* LaYSe2 in R3m: r2SCAN+rVV10 plasma energy ħω_p 2.07 eV, root-mean-square Fermi velocity 4.09 ×10⁵ m/s, product of electrical resistivity ρ and carrier mean free path λ 48.3 ×10⁻¹⁶ Ω m², minimum plasma frequency 1.65 eV, maximum plasma energy ħω_p 2.26 eV, electrical resistivity times electron mean free path (ρ·λ) for transport along the best axis 42.1 ×10⁻¹⁶ Ω m²
* LaMnGe3 in Cmmm: r2SCAN density of states at the Fermi level 0.41 per eV per atom